{"compound": "gallium zinc oxide (amorphous, 1 Ga per 2 Zn)", "system": "O atom (bonded to 1 Ga and 2 Zn; 3.57 Å from the defect) at an O vacancy holding two H (charge +2; as one H on metal and a hydroxyl; the missing O was bonded to 1 Ga and 3 Zn; nearest metals Ga at 1.7 Å, Zn at 2.3 Å, Zn at 2.8 Å, Zn at 3.0 Å and Zn at 3.4 Å)", "method": "LAK on r2SCAN geometries", "remark": "such values missed their lab check; a learned potential made the glass", "C_Q(¹⁷O) [MHz]": -3.32}
{"compound": "amorphous In-Ga oxide (In:Ga = 1:2)", "system": "O atom (bonded to 3 Ga; 3.21 Å from the defect) at an O vacancy (charge +2; the missing O was bonded to 1 In and 2 Ga; nearest metals Ga at 2.4 Å, In at 2.5 Å, Ga at 2.5 Å, In at 3.1 Å and Ga at 3.6 Å)", "method": "HSE06 on r2SCAN geometries", "remark": "such values missed their lab check; a learned potential made the glass; includes a lasting rearrangement of the glass", "C_Q(¹⁷O) [MHz]": 5.32}
{"compound": "amorphous In-Zn oxide (In:Zn = 1:1)", "system": "O atom (bonded to 2 In and 2 Zn; 2.76 Å from the defect) at interstitial H (charge -1; as a hydroxyl; nearest metals Zn at 2.5 Å, Zn at 2.7 Å, In at 2.8 Å, In at 2.8 Å and In at 3.0 Å)", "method": "LAK on r2SCAN geometries", "remark": "such values missed their lab check; a learned potential made the glass; it may ionize in a larger cell; metals trap two of the electrons, and in HSE06 such forms are almost never as stable as charge +1", "C_Q(¹⁷O) [MHz]": -2.00}
{"compound": "gallium zinc oxide (amorphous, 1 Ga per 5 Zn)", "system": "O atom (bonded to 2 Ga and 1 Zn; 2.66 Å from the defect) at interstitial H (charge -1; as H on metal; nearest metals Zn at 1.6 Å, Ga at 1.7 Å, Ga at 3.1 Å, Zn at 3.2 Å and Zn at 3.4 Å)", "method": "HSE06 on r2SCAN geometries", "remark": "such values missed their lab check; a learned potential made the glass; usually not the lowest form at this charge; the sign means little, as η is near 1", "C_Q(¹⁷O) [MHz]": 4.96}
{"compound": "indium gallium oxide (amorphous, 1 In per 1 Ga)", "system": "O atom (bonded to 3 Ga at 1.82 to 1.88 Å), quenched structure 8, no defects", "method": "LAK on r2SCAN geometries", "remark": "such values missed their lab check; a learned potential made the glass", "C_Q(¹⁷O) [MHz]": 5.06}
{"compound": "amorphous In-Ga-Zn oxide (In:Ga:Zn = 5:1:3)", "system": "O atom (bonded to 3 In at 2.03 to 2.26 Å), defect-free, quenched sample 5", "method": "LAK on r2SCAN geometries", "remark": "such values missed their lab check; a learned potential made the glass", "C_Q(¹⁷O) [MHz]": 3.71}
{"compound": "indium gallium oxide (amorphous, 1 In per 5 Ga)", "system": "O atom (bonded to 3 Ga at 1.84 to 1.95 Å), quenched structure 6, no defects", "method": "r2SCAN with semicore states", "remark": "such values missed their lab check; a learned potential made the glass", "C_Q(¹⁷O) [MHz]": 5.48}
{"compound": "amorphous In-Ga-Zn oxide (In:Ga:Zn = 1:2:1)", "system": "O atom (bonded to 1 In and 2 Ga; 3.17 Å from the defect) at interstitial H (charge -1; as a hydroxyl; nearest metals In at 2.6 Å, In at 2.6 Å, Ga at 2.7 Å, Ga at 2.8 Å and Ga at 3.0 Å)", "method": "r²SCAN", "remark": "such values missed their lab check; a learned potential made the glass; metals trap two of the electrons, and in HSE06 such forms are almost never as stable as charge +1; includes a lasting rearrangement of the glass", "C_Q(¹⁷O) [MHz]": 5.79, "ηQ": 0.48}
{"compound": "indium zinc oxide (amorphous, 5 In per 1 Zn)", "system": "O atom (bonded to 3 In; 2.70 Å from the defect) at an O vacancy holding two H (charge 0; as two H on metals; the missing O was bonded to 3 In; nearest metals In at 1.8 Å, In at 2.2 Å, In at 2.3 Å, In at 3.1 Å and In at 3.3 Å)", "method": "r²SCAN", "remark": "such values missed their lab check; a learned potential made the glass; includes a lasting rearrangement of the glass", "C_Q(¹⁷O) [MHz]": 4.92, "ηQ": 0.32}
{"compound": "indium zinc oxide (amorphous, 1 In per 5 Zn)", "system": "O atom (neighbours Zn at 1.96 Å (which has 4 O), Zn at 1.97 Å (4 O), Zn at 2.02 Å (4 O), In at 2.15 Å (3 O); 3.09 Å from the defect) at an O vacancy holding one H (charge -1; as H on metal; the missing O was bonded to 2 In and 2 Zn; nearest metals Zn at 1.8 Å, Zn at 2.0 Å, In at 2.3 Å, In at 2.7 Å and Zn at 3.4 Å)", "method": "r²SCAN", "remark": "such values missed their lab check; a learned potential made the glass; it may ionize in a larger cell; metals trap two of the electrons, and in HSE06 such forms are almost never as stable as charge +1", "C_Q(¹⁷O) [MHz]": 0.78, "ηQ": 0.85}
{"compound": "amorphous In-Ga-Zn-O (In:Ga:Zn = 2:1:1)", "system": "O atom (neighbours Zn at 1.98 Å (which has 4 O), In at 2.11 Å (6 O), In at 2.18 Å (6 O), In at 2.19 Å (5 O); 2.28 Å from the defect) at an O vacancy (charge +2; the missing O was bonded to 3 In and 1 Zn; nearest metals In at 2.2 Å, In at 2.4 Å, In at 2.4 Å, Zn at 2.9 Å and Ga at 3.5 Å)", "method": "HSE06 on r2SCAN geometries", "remark": "such values missed their lab check; a learned potential made the glass; includes a lasting rearrangement of the glass; the sign means little, as η is near 1", "C_Q(¹⁷O) [MHz]": 1.43, "ηQ": 0.90}
{"compound": "amorphous In-Zn oxide (In:Zn = 2:1)", "system": "O atom (bonded to 3 In and 1 Zn; 2.87 Å from the defect) at an O vacancy holding one H (charge +1; as H on metal; the missing O was bonded to 3 In and 1 Zn; nearest metals In at 2.3 Å, In at 2.4 Å, In at 2.4 Å, Zn at 2.7 Å and In at 2.9 Å)", "method": "r²SCAN", "remark": "such values missed their lab check; a learned potential made the glass; the structure isn't a minimum in HSE06; includes a lasting rearrangement of the glass", "C_Q(¹⁷O) [MHz]": -3.16, "ηQ": 0.83}
{"compound": "gallium zinc oxide (amorphous, 1 Ga per 1 Zn)", "system": "O atom (bonded to 3 Ga; 3.06 Å from the defect) at an O vacancy with one H 2.8 Å away (charge -1; as H on metal; the missing O was bonded to 2 Ga and 1 Zn; the metals nearest to the vacant site are Ga at 1.5 Å, Zn at 1.9 Å, Ga at 2.1 Å, Zn at 3.3 Å and Ga at 3.4 Å)", "method": "LAK on r2SCAN geometries", "remark": "such values missed their lab check; a learned potential made the glass; metals trap two of the electrons; the sign means little, as η is near 1", "C_Q(¹⁷O) [MHz]": -4.57}
{"compound": "amorphous form of Ga2O3", "system": "O atom (bonded to 3 Ga; 2.89 Å from the defect) at an O vacancy holding one H (charge +1; as H on metal; the missing O was bonded to 3 Ga; nearest metals Ga at 1.9 Å, Ga at 2.2 Å, Ga at 2.2 Å, Ga at 3.2 Å and Ga at 3.4 Å)", "method": "HSE06 on r2SCAN geometries", "remark": "such values missed their lab check; a learned potential made the glass", "C_Q(¹⁷O) [MHz]": 5.82}
{"compound": "amorphous In-Ga-Zn oxide (In:Ga:Zn = 1:1:4)", "system": "O atom (bonded to 2 In and 2 Zn; 2.76 Å from the defect) (the lower in coupling of 2 such) at an O vacancy holding two H (charge 0; as two H on metals; the missing O was bonded to 2 In and 2 Zn; nearest metals In at 2.0 Å, Zn at 2.1 Å, Zn at 2.2 Å, In at 2.9 Å and Ga at 3.1 Å)", "method": "r²SCAN", "remark": "such values missed their lab check; a learned potential made the glass", "C_Q(¹⁷O) [MHz]": 1.98, "ηQ": 0.56}
{"compound": "a-InGaZnO4 at a low density of 5.24 g/cm³", "system": "O atom (bonded to 2 Ga and 1 Zn; 3.45 Å from the defect) at interstitial H (charge +1; as a hydroxyl; nearest metals Zn at 2.5 Å, In at 2.7 Å, Zn at 3.0 Å, Zn at 3.1 Å and Ga at 3.4 Å)", "method": "r²SCAN", "remark": "such values missed their lab check; a learned potential made the glass; includes a lasting rearrangement of the glass; the sign means little, as η is near 1", "C_Q(¹⁷O) [MHz]": -5.05, "ηQ": 0.92}
{"compound": "amorphous In-Ga-Zn-O (In:Ga:Zn = 2:1:3)", "system": "O atom (bonded to 3 In and 1 Zn; 3.31 Å from the defect) at an O vacancy (charge 0; the missing O was bonded to 2 In, 1 Ga and 1 Zn; nearest metals In at 2.3 Å, In at 2.4 Å, Zn at 2.5 Å, Ga at 3.0 Å and Zn at 3.2 Å)", "method": "r²SCAN", "remark": "such values missed their lab check; a learned potential made the glass", "C_Q(¹⁷O) [MHz]": 2.81, "ηQ": 0.61}
{"compound": "amorphous In-Ga-Zn oxide (In:Ga:Zn = 3:2:1)", "system": "O atom (bonded to 3 In at 2.06 to 2.14 Å), defect-free, quenched sample 5", "method": "r2SCAN with semicore states", "remark": "such values missed their lab check; a learned potential made the glass; the sign means little, as η is near 1", "C_Q(¹⁷O) [MHz]": -3.65}
{"compound": "amorphous In-Ga-Zn oxide (In:Ga:Zn = 2:3:1)", "system": "O atom (bonded to 1 In, 2 Ga and 1 Zn; 3.43 Å from the defect) at interstitial H (charge +1; as a hydroxyl; nearest metals Zn at 2.5 Å, Ga at 2.6 Å, In at 2.6 Å, In at 2.7 Å and In at 2.7 Å)", "method": "r²SCAN", "remark": "such values missed their lab check; a learned potential made the glass", "C_Q(¹⁷O) [MHz]": 2.65, "ηQ": 0.54}
{"compound": "gallium zinc oxide (amorphous, 5 Ga per 1 Zn)", "system": "O atom (bonded to 2 Ga and 1 Zn; 3.50 Å from the defect) at interstitial H (charge -1; as H on metal; nearest metals Zn at 1.7 Å, Ga at 1.7 Å, Zn at 2.5 Å, Ga at 2.9 Å and Ga at 3.1 Å)", "method": "r²SCAN", "remark": "such values missed their lab check; a learned potential made the glass; usually not the lowest form at this charge", "C_Q(¹⁷O) [MHz]": -5.34, "ηQ": 0.47}
{"compound": "amorphous In-Ga-Zn-O (In:Ga:Zn = 5:1:6)", "system": "O atom (bonded to 1 In, 1 Ga and 1 Zn; 3.06 Å from the defect) at interstitial H (charge -1; as H on metal; nearest metals In at 1.8 Å, In at 1.9 Å, In at 2.8 Å, Ga at 3.1 Å and In at 3.5 Å)", "method": "LAK on r2SCAN geometries", "remark": "such values missed their lab check; a learned potential made the glass; usually not the lowest form at this charge; includes a lasting rearrangement of the glass", "C_Q(¹⁷O) [MHz]": 5.46}
{"compound": "indium gallium oxide (amorphous, 2 In per 1 Ga)", "system": "O atom (bonded to 2 In and 2 Ga; 2.91 Å from the defect) at interstitial H (charge +1; as a hydroxyl; nearest metals In at 2.5 Å, In at 2.6 Å, In at 2.8 Å, Ga at 2.9 Å and In at 3.0 Å)", "method": "HSE06 on r2SCAN geometries", "remark": "such values missed their lab check; a learned potential made the glass; includes a lasting rearrangement of the glass", "C_Q(¹⁷O) [MHz]": 2.17}
{"compound": "amorphous Ga-Zn oxide (Ga:Zn = 2:1)", "system": "O atom (of a hydroxyl; neighbours Ga at 1.90 Å (which has 4 O), Zn at 2.11 Å (5 O), Zn at 2.14 Å (5 O); H at 1.000 Å; 1.0 Å from the defect) at interstitial H (charge +1; as a hydroxyl; nearest metals Ga at 2.3 Å, Zn at 2.4 Å, Ga at 2.5 Å, Ga at 2.5 Å and Zn at 2.6 Å)", "method": "HSE06 on r2SCAN geometries", "remark": "such values missed their lab check; a learned potential made the glass; the sign means little, as η is near 1", "C_Q(¹⁷O) [MHz]": 4.53, "ηQ": 0.87}
{"compound": "amorphous In-Zn oxide (In:Zn = 1:2)", "system": "O atom (bonded to 1 In and 3 Zn; 2.85 Å from the defect) at an O vacancy holding one H (charge -1; as H on metal; the missing O was bonded to 1 In and 3 Zn; nearest metals Zn at 1.9 Å, Zn at 2.1 Å, In at 2.3 Å, Zn at 2.4 Å and Zn at 2.8 Å)", "method": "HSE06 on r2SCAN geometries", "remark": "such values missed their lab check; a learned potential made the glass; it may ionize in a larger cell; metals trap two of the electrons, and in HSE06 such forms are almost never as stable as charge +1", "C_Q(¹⁷O) [MHz]": -1.54}
{"compound": "amorphous In-Ga-Zn-O (In:Ga:Zn = 1:4:1)", "system": "O atom (bonded to 1 In and 2 Ga; 3.17 Å from the defect) at an O vacancy (charge +2; the missing O was bonded to 1 In and 2 Ga; nearest metals In at 1.8 Å, Ga at 2.2 Å, Ga at 2.5 Å, In at 3.2 Å and Ga at 3.5 Å)", "method": "r²SCAN", "remark": "such values missed their lab check; a learned potential made the glass; includes a lasting rearrangement of the glass", "C_Q(¹⁷O) [MHz]": 6.06, "ηQ": 0.10}
{"compound": "amorphous In-Ga-Zn-O (In:Ga:Zn = 1:3:6)", "system": "O atom (neighbours Ga at 1.94 Å (which has 4 O), Zn at 2.00 Å (5 O), Zn at 2.03 Å (4 O), In at 2.17 Å (5 O); 2.52 Å from the defect) at an O vacancy (charge +2; the missing O was bonded to 1 In, 1 Ga and 2 Zn; nearest metals Ga at 2.2 Å, Zn at 2.2 Å, Zn at 2.3 Å, In at 2.5 Å and Zn at 2.9 Å)", "method": "LAK on r2SCAN geometries", "remark": "such values missed their lab check; a learned potential made the glass", "C_Q(¹⁷O) [MHz]": 3.23, "ηQ": 0.48}
{"compound": "amorphous In-Ga-Zn oxide (In:Ga:Zn = 10:1:1)", "system": "O atom (bonded to 3 In; to 3 In and 1 Zn without the defect; 2.74 Å from the defect) at an O vacancy holding one H (charge -1; as H on metal; the missing O was bonded to 3 In; nearest metals In at 1.8 Å, In at 2.2 Å, In at 2.2 Å, In at 2.9 Å and In at 3.6 Å)", "method": "r²SCAN", "remark": "such values missed their lab check; a learned potential made the glass; it may ionize in a larger cell; metals trap two of the electrons, and in HSE06 such forms are almost never as stable as charge +1", "C_Q(¹⁷O) [MHz]": 3.10, "ηQ": 0.14}
{"compound": "amorphous In-Ga-Zn-O (In:Ga:Zn = 4:1:1)", "system": "O atom (bonded to 2 In and 2 Ga; 3.21 Å from the defect) at an O vacancy holding one H (charge +1; as H on metal; the missing O was bonded to 4 In; nearest metals In at 2.1 Å, In at 2.3 Å, In at 2.5 Å, In at 2.6 Å and Ga at 3.3 Å)", "method": "HSE06 on r2SCAN geometries", "remark": "such values missed their lab check; a learned potential made the glass", "C_Q(¹⁷O) [MHz]": 4.80}
{"compound": "amorphous In-Ga-Zn-O (In:Ga:Zn = 1:3:2)", "system": "O atom (bonded to 3 Ga; 2.97 Å from the defect) at an O vacancy holding one H (charge +1; as H on metal; the missing O was bonded to 1 Ga and 3 Zn; nearest metals Zn at 1.9 Å, Zn at 1.9 Å, Ga at 2.4 Å, Zn at 3.0 Å and Ga at 3.4 Å)", "method": "HSE06 on r2SCAN geometries", "remark": "such values missed their lab check; a learned potential made the glass", "C_Q(¹⁷O) [MHz]": -4.02}
{"compound": "amorphous In-Ga-Zn oxide (In:Ga:Zn = 3:1:1)", "system": "O atom (bonded to 2 In and 1 Ga at 1.87 to 2.16 Å) (the lower in coupling of 2 such), defect-free, quenched sample 6", "method": "LAK on r2SCAN geometries", "remark": "such values missed their lab check; a learned potential made the glass", "C_Q(¹⁷O) [MHz]": 2.48}